Calculated properties

1. product complex of the gas-phase ligand exchange Ti(N(CH3)2)4 + AlH(CH3)2 → TiH(N(CH3)2)3 + Al(N(CH3)2)(CH3)2, singlet: ωB97X-D3(BJ) Al-N distance (bond that the reaction forms) 1.92 Å, Al-N Mayer bond order (bond that the reaction forms) 0.63